According to harmonic transition-state theory on optB88-vdW//rev-vdW-DF2, the splitting of surface-bound AlH(N(CH<sub>3</sub>)<sub>3</sub>) into surface-bound AlH and N(CH<sub>3</sub>)<sub>3</sub> fragments on the (111) face of copper (remark: the same calculation in rev-vdW-DF2 missed its lab check on barriers) has a log₁₀ of the forward rate constant k<sub>f</sub> (s⁻¹) at 200 °C of 6.9, a log₁₀ of the forward rate constant k<sub>f</sub> (s⁻¹) at 300 °C of 8.1, a log₁₀ of the forward rate constant k<sub>f</sub> (s⁻¹) at 400 °C of 8.8 and a log10 of the reverse rate constant in s⁻¹ at 300 °C, per site at unit coverages of 10.0.
At the r²SCAN+rVV10 level, the reaction O-H* + HfCpCl3 → O-HfCl3* + CpH (HfCpCl3 = trichloro(cyclopentadienyl)hafnium) at a full inhibitor layer of bis(dimethylamino)dimethylsilane (bound by SiMe2(NMe2)2 + H* → SiC4H12N* + C2H7N; 1.7 per nm²) on amorphous HfO<sub>2</sub> with 6.7×10¹⁴ OH/cm² (1.19 nm² cell) (remark: one patch of a glass that a learned potential made) shows an interatomic distance between the reacting hydrogen and carbon atoms at the transition state of 1.25 Å, an interatomic distance between the reacting hafnium and oxygen atoms at the transition state of 2.01 Å, an interatomic distance between the reacting oxygen and hydrogen atoms at the transition state of 1.48 Å, a shortest of the 5 reacting Hf–C distances at the transition state of 2.55 Å and a longest of the 5 reacting Hf–C distances at the transition state of 2.75 Å.
According to harmonic transition-state theory on r²SCAN+rVV10//rev-vdW-DF2, the reaction MoBr<sub>4</sub>* + Zn* → MoBr<sub>3</sub>* + ZnBr* on Mo(110) precovered with 14.3 Zn per nm² (1.12 nm² cell) (remark: the same calculation in rev-vdW-DF2 missed its lab check on clean surfaces' barriers; the barrier may be too low, as DFT didn't follow the whole path; DFT didn't follow the whole path; may be too fast, as any rise to the separated fragments isn't counted) has a log10 of the site-normalized forward rate constant in s⁻¹ at unit coverages, 200 °C of 7.7, a log10 of the site-normalized forward rate constant in s⁻¹ at unit coverages, 300 °C of 8.6 and a log10 of the site-normalized forward rate constant in s⁻¹ at unit coverages, 400 °C of 9.3.
At the PBE0-D3(BJ)//ωB97X-D3(BJ) level, the gas-phase ion-pair formation e⁻ + ReO2F2 → ReO2F⁺ + F⁻ + e⁻ (remark: not checked against measurements) shows a 0 K thermochemical threshold energy of 11.14 eV.